Computed values

Task: estimate the optB88-vdW result for Ba₂Mg₂PbGe (Imma, #74).
Answer: electronic DOS in a window of about ±0.4 eV centered on the Fermi energy 0.195 states/eV per atom and E_mix (ref. BaMgPb and BaMgGe, both P4/nmm) 16.23 meV/atom

Q: What does r²SCAN+SOC give for As on the P site (As_P) in Cu₅AlP (P4/mmm, #123) (1 out of 4)?
A: The electronic DOS in a window of about ±0.4 eV centered on the Fermi energy is 0.295 states/eV per atom.

Q: What does PBEsol give for Ti on the Hf site (Ti_Hf) in Hf₂VRh₅ (Pbam, #55) (1 out of 8)?
A: The electronic DOS in a window of about ±0.4 eV centered on the Fermi energy is 0.753 states/eV per atom.

Q: What does HSE06 give for a neutral Mg-on-In antisite defect (Mg_In) (next to 3 Ca and 6 Mg) in CaMgIn (P31m, #157) (27-atom simulation cell)?
A: The electronic DOS in a window of about ±0.4 eV centered on the Fermi energy is 0.465 states/eV per atom.

Q: What does r²SCAN give for a neutral Ta vacancy (site 1 of 2) in Ta3WMo4 (P4/mmm) (32-atom cell)?
A: The electronic DOS in a window of about ±0.4 eV centered on the Fermi energy is 0.640 states/eV per atom.

Task: estimate the r²SCAN+rVV10 result for a neutral Al vacancy in YCuAl2 (C2/m) (36-atom cell).
Answer: electronic DOS in a window of about ±0.4 eV centered on the Fermi energy 0.497 states/eV per atom

Task: estimate the MS1 result for a neutral Ar interstitial in Y5Ru2Au (Fmmm) (32-atom cell).
Answer: electronic DOS in a window of about ±0.4 eV centered on the Fermi energy 0.730 states/eV per atom

Task: estimate the r²SCAN result for a neutral Mg-on-Rh antisite in Mg2RhAl3 (P63/mmc) (36-atom cell).
Answer: electronic DOS in a window of about ±0.4 eV centered on the Fermi energy 0.331 states/eV per atom

Task: estimate the HSE06 result for Hg on the Zn site (Hg_Zn) in Sc₄AgZn₂In (R3̄m, #166) (1 out of 8).
Answer: electronic DOS in a window of about ±0.4 eV centered on the Fermi energy 0.539 states/eV per atom

Task: estimate the PBEsol result for a neutral missing Ba atom (v_Ba) in BaCuSn (P6₃/mmc, #194) (24-atom simulation cell).
Answer: electronic DOS in a window of about ±0.4 eV centered on the Fermi energy 0.798 states/eV per atom

Task: estimate the PBEsol result for a neutral C interstitial in ThAsS (P4/nmm) (24-atom cell).
Answer: electronic DOS in a window of about ±0.4 eV centered on the Fermi energy 0.268 states/eV per atom

Task: estimate the optPBE-vdW result for Y₃RhAgPdGa₃ (P6̄, #174).
Answer: electronic DOS in a window of about ±0.4 eV centered on the Fermi energy 0.716 states/eV per atom

Q: What does PBEsol give for N on the O site (N_O) (next to 2 Ta) in Ba₃Ta₂TiO₉ (P3̄m1, #164) (1 out of 27)?
A: The electronic DOS in a window of about ±0.4 eV centered on the Fermi energy is 0.216 states/eV per atom.

Q: What does r²SCAN+SOC give for Al on the B site (Al_B) in AlB2-type NbB₂ (P6/mmm, #191) (with 12.5% aluminum)?
A: The electronic DOS in a window of about ±0.4 eV centered on the Fermi energy is 0.331 states/eV per atom.

Task: estimate the r²SCAN result for Al on the Cu site (Al_Cu) in Cu₂SiTe₄ (P4̄2m, #111) (1 out of 8).
Answer: electronic DOS in a window of about ±0.4 eV centered on the Fermi energy 0.585 states/eV per atom

Q: What does LDA give for a neutral Cr vacancy in CrTiHfN3 (P3m1) (24-atom cell) (remark: not the ground state)?
A: The electronic DOS in a window of about ±0.4 eV centered on the Fermi energy is 0.400 states/eV per atom, the spin polarization P close to the Fermi level is -0.01 %, the net μ_spin per cell is 5.314 μB and the maximum site-projected spin moment is 1.936 μB.